Calculated properties

compound & functional & remark & reaction energy (electronic) [eV] & reaction free energy ΔG(T = 200 °C, p$_i$ = 1 bar for each gas) [eV] & reaction free energy ΔG(T = 300 °C, p$_i$ = 1 bar for each gas) [eV] & reaction free energy ΔG(T = 400 °C, p$_i$ = 1 bar for each gas) [eV] \\
\hline
Mo(C$_6$H$_6$)$_2$(g) + 6 HCHO(g) → Mo(s) + 6 C$_2$H$_2$(g) + 6 CO(g) + 6 H$_2$(g) & r²SCAN+rVV10//rev-vdW-DF2 & this method missed its lab check, putting depositions too far uphill & 16.20 & 6.80 & 5.16 & 3.50 \\